Calculated properties

SnGe4S3Te2 (space group R3m), +0.8% biaxial strain in the (0001) plane
functional: r²SCAN
hole conductivity effective mass (directional harmonic mean): 0.357 m0
ΔE vs. the undeformed cell: 0.802 meV per atom
mean in-plane stress (negative in compression): 0.662 GPa

Cd2S3SeZn2 (space group Pmm2, No. 25)
functional: PBEsol
hole conductivity effective mass (directional harmonic mean): 0.276 m0
median optical transition energy: 5.544 eV